First-principles data

compound  space group  case  theory  remark  result
rhombohedral AlSc3O6  R3  -  DFT (PBEsol)  -  median optical transition energy 8.082 eV
orthorhombic In2BiLaO6  Pmn21  ε_biax = -0.5% in the (010) plane  DFT (r2SCAN)  -  median optical transition energy 7.247 eV
trigonal ordered AgIn0.5Ga0.5O2  P-3m1  -  DFT (r2SCAN)  -  median optical transition energy 5.573 eV
Bi4Ti3O12  I4/mmm  at 2.5 GPa  r2SCAN0  doubtful: the result may have an error that comes from the set-up or the analysis  median optical transition energy 8.543 eV
Ba2CdPBi  Cmc21  -  DFT (PBEsol)  -  median optical transition energy 2.716 eV
CsAgCdSe2  I-4m2  on the lattice of CsAgCdTe2  mTASK  -  median optical transition energy 7.061 eV
wurtzite GaAs  P63mc  +5.4% shear strain between [0001] and [1-100]  r2SCAN+D4  -  median optical transition energy 4.197 eV; ΔE vs. the undeformed cell 7.787 meV per atom; shear stress component 2.072 GPa
SrPbMgH6  P3m1  +3.6% shear strain between [0001] and [1-100]  DFT (PBEsol)  -  median optical transition energy 4.014 eV; ΔE vs. the undeformed cell 1.548 meV per atom; shear stress component 1.189 GPa
hexagonal AlYCO  P63mc  -  HSE06+BSE  -  median optical transition energy 5.670 eV
tetragonal MgK2Cl2I2  I4/mmm  under an applied pressure of 1 GPa  DFT (PBEsol)  -  median optical transition energy 7.855 eV
rhombohedral Bi2CaGeO6  R3  -  G0W0+BSE  -  median optical transition energy 6.155 eV
orthorhombic AgH2OCl  Pmma  ε_biax = +1% in the (001) plane  DFT (PBEsol)  -  median optical transition energy 8.148 eV; ΔE vs. the undeformed cell 0.168 meV per atom; mean biaxial stress (tension positive) 0.317 GPa
tetragonal ReRb2CsO4  I-4  uniaxial strain ∥ [110]: -3.6%  DFT (PBEsol)  -  median optical transition energy 6.753 eV; ΔE vs. the undeformed cell 2.926 meV per atom; uniaxial normal stress (compression negative) -1.182 GPa
Pb3ZnS4  P-43m  on the lattice of Pb3ZnSe4  DFT (r2SCAN)  -  median optical transition energy 4.357 eV
In4GaB2P7  Imm2  +3% biaxial strain in the (010) plane, other dimensions held  DFT (r2SCAN)  -  median optical transition energy 4.205 eV; ΔE vs. the undeformed cell 19.13 meV per atom; mean biaxial stress (tension positive) 4.835 GPa
Mg2SiO4  P-3m1  -1.5% uniaxial strain along [1-100]  DFT (PBEsol)  -  median optical transition energy 11.85 eV; ΔE vs. the undeformed cell 1.170 meV per atom; uniaxial normal stress (compression negative) -2.231 GPa
Ag2Li2TiS4  I-42m  +2% uniaxial strain along [001], other dimensions held  DFT (r2SCAN)  -  median optical transition energy 4.569 eV; ΔE vs. the undeformed cell 1.145 meV per atom; uniaxial normal stress (compression negative) 1.027 GPa
orthorhombic ordered Sr2Ta0.5Nb0.5NO3  Amm2  -  TASK  -  median optical transition energy 8.075 eV
trigonal ScGeIO6  P312  keeping the ScPbIO6 lattice  DFT (r2SCAN)  doubtful: two programs disagree under PBEsol  median optical transition energy 6.755 eV
orthorhombic ordered Mg0.5Cd0.5Se  Amm2  (100) plane strained biaxially by +1%, remaining dimensions unchanged  HSE06+BSE  -  median optical transition energy 5.109 eV
stannite-type ZnCu2SiS4  -  -  DFT (r2SCAN)  -  median optical transition energy 6.065 eV
orthorhombic ReTaTe4  Pmma  -  rev-vdW-DF2  -  median optical transition energy 2.927 eV; energy relative to the Pmmn ordering 3.391 meV per atom
rhombohedral ordered Ga0.6Al0.4P0.8Sb0.2  R3m  ε_biax = -2.25% in the (11-20) plane  TASK  -  median optical transition energy 5.502 eV
MgMoN2  P63/mmc  +3% shear strain between [11-20] and [0001]  mTASK  -  median optical transition energy 5.416 eV